Calculated properties

SnGe3 (R3m) (+1% biaxial strain in the (0001) plane) was studied in r²SCAN, where its density of states N(E) averaged over approximately E_F ± 0.2 eV equals 0.045 states/eV per atom, its ΔE vs. the undeformed cell equals 2.205 meV atom⁻¹ and its mean in-plane stress (negative in compression) equals 1.350 GPa.
CdRb₂F₂I₂ (#139) was studied in r²SCAN (remark: without LO-TO splitting), where its highest phonon wavenumber at q = 0 (without LO–TO splitting) equals 197 cm^-1.